DFT results

O vacancy with added H near the interface of SiO2 on the polar faces of 4H-SiC, 0.9 Å into the amorphous SiO2 from interface 1, the Si face (0001) of 4H-SiC against SiO2 by HISS (remark: one site in one model; one charge is only metastable; the passivant doesn't stay bonded at the defect; the same calculation in HSE06 missed its lab check) => transition level above valence band of 4H-SiC (+3/+1) -0.09 eV, transition level above valence band of 4H-SiC (+2/+1) -1.23 eV